monoclinic HfO₂, substitutional scandium on the hafnium site adjacent to substitutional scandium on the hafnium site, charge 0, atom: Sc with 6 O at 2.06 to 2.25 Å, part of the defect
functional: r2SCAN ΔSCF
remark: such values missed their lab check, which had only other elements
Sc 2p core-level binding energy shift relative to substitutional Sc on the Hf site in charge state -1: 0.29 eV
initial-state component of the Sc 2p XPS chemical shift, referenced to scandium substituting for hafnium in the -1 charge state: 0.30 eV
Sc 2p XPS shift due to final-state effects (referenced to scandium substituting for hafnium in the -1 charge state): -0.01 eV

4H-SiC (P63mc), P on Si's site next to Sc on Si's site, 4H polytype, charge 0, on the Si site with 4 C at 1.88 to 1.89 Å, atom: Sc with 4 C at 2.10 to 2.14 Å, part of the defect
functional: r2SCAN ΔSCF
remark: such values missed their lab check, which had only other elements
Sc 2p core-level binding energy shift relative to substitutional Sc on the Si site in charge state -1: 0.49 eV
initial-state component of the Sc 2p XPS chemical shift, referenced to scandium substituting for silicon in the -1 charge state: 0.49 eV
Sc 2p XPS shift due to final-state effects (referenced to scandium substituting for silicon in the -1 charge state): 0.00 eV

GaN, hydrogen at an interstitial site adjacent to substitutional scandium on the gallium site, charge +1, atom: Sc with 4 N at 2.04 to 2.15 Å, part of the defect
functional: r2SCAN ΔSCF
remark: such values missed their lab check, which had only other elements
Sc 2p core-level binding energy shift relative to substitutional Sc on the Ga site in charge state 0: 1.02 eV
initial-state component of the Sc 2p XPS chemical shift, referenced to scandium substituting for gallium in the 0 charge state: 1.10 eV
Sc 2p XPS shift due to final-state effects (referenced to scandium substituting for gallium in the 0 charge state): -0.08 eV

cubic O₃Sc₂, vacant oxygen site adjacent to substitutional fluorine on the oxygen site, charge +1, atom: Sc with 4 O at 2.03 to 2.15 Å and 1 F at 2.27 Å, 2.0 Å from the defect
functional: PBEsol ΔSCF on r2SCAN geometries
remark: such values missed their lab check, which had only other elements; less sure, as charge may have moved towards the hole
Sc 2p core-level shift relative to the same site in the perfect crystal: -0.34 eV
ΔEB(Sc 2p) relative to the perfect-crystal Sc site average: -0.36 eV

baddeleyite (O₂Zr), substitutional silicon on the zirconium site adjacent to substitutional scandium on the zirconium site, charge -1, atom: Sc with 7 O at 2.06 to 2.33 Å, part of the defect
functional: HSE06 ΔSCF on r2SCAN geometries
remark: such values missed their lab check, which had only other elements
Sc 2p core-level binding energy shift relative to substitutional Sc on the Zr site in charge state -1: 0.00 eV